First-principles data

| formula | space group | theory | result | experimental value |
|---|---|---|---|---|
| Ti5Pd4Pt | P4/mmm | r²SCAN | modulus of elasticity in shear 69.6 GPa; Young's modulus of elasticity 184 GPa; Poisson's coefficient ν 0.32; ρ 9.26 g/cc; bulk modulus (K) 173 GPa; universal anisotropic index 1.0 | - |
| monoclinic radium niobium fluoride (RaNbF6) | C2/m, #12 | r²SCAN | effective mass of conduction electrons along a direction inclined 16° to the reciprocal lattice vector a* 9.4 m0; electron mass 16° off the c-axis 11 m0; conduction-band effective mass along b 12 m0 | - |
| vaterite-type YBO3 | C2/c | r²SCAN | conduction-band density-of-states effective mass 2.5 m0; effective conduction band density of states (300 K) 1e+20 cm⁻³; E_CB2 − E_CB1 0.10 eV; effective hole mass 3.6 m0; hole DOS effective mass 9.5 m0; effective density of states at the valence band edge at 300 K 7.4e+20 cm⁻³ | - |
| cubic iron ruthenium rhodium germanide (FeRuRhGe) | F-43m, #216 | r²SCAN | Im ε_inter at ħω = 0.5 eV 8.5; Im ε_inter at ħω = 0.75 eV 12; Im ε_inter at ħω = 1 eV 16; Im ε_inter at ħω = 1.25 eV 15; Im ε_inter at ħω = 1.5 eV 19; Im ε_inter at ħω = 2 eV 28 | - |
| trigonal bismuth titanium tantalum oxide (BiTiTaO6) | P-31c, #163 | r²SCAN+SOC | valence-band spin-splitting energy 0.00 meV; linear spin-splitting coefficient for holes 0.00 eV Å; SOC-induced conduction-band spin splitting 0.00 meV; k-linear conduction-band spin-splitting coefficient 0.00 eV Å | - |
| CaAl2Cl8 | I41/acd | r²SCAN+rVV10 | incompressibility 16 GPa | - |
| monoclinic cesium bismuth molybdenum oxide (Cs5BiMo4O16) | C2/c, #15 | HSE06 | calculated VBM–CBM gap 4.87 eV | - |
| cubic titanium diselenide (TiSe2) | Fd-3m, #227 | r²SCAN | modulus of elasticity in shear 27.2 GPa; Young's modulus of elasticity 68.4 GPa; Poisson's coefficient ν 0.25; ρ 5.05 g/cc; bulk modulus (K) 46.5 GPa; universal anisotropic index 0.29 | TiSe2 (hexagonal, P-3m1): density = 5.26 g/cm³ |
| Ba8Pd3Pt | R-3m | r²SCAN+rVV10 | Ba 5d partial density of states at the Fermi level per eV per Ba atom 0.45; Pd 4d partial density of states at the Fermi level per eV per Pd atom 0.021; Pt 5d partial density of states at the Fermi level per eV per Pt atom 0.026 | - |
| orthorhombic InBi5 intermetallic | Cmmm, #65 | r²SCAN+rVV10 | ΔHf 0.15 eV per atom | - |
| triclinic MgFeV(P2O7)2 | P1, #1 | r²SCAN+U shifted to the HSE06 gap | calculated offset of the absorption onset above the band gap 0.01 eV; direct-transition absorption onset at α = 10 × 10⁴ cm⁻¹ 4.70 eV; 589 nm absorption coefficient due to k-conserving transitions 0.00 per μm; theoretical maximum power conversion efficiency of a 0.5 μm thick solar cell from direct absorption 9.5 % | - |
| monoclinic FeCoPd4 intermetallic | C2/m, #12 | r²SCAN | 46 component of the elastic stiffness tensor in Voigt notation -31.2 GPa | - |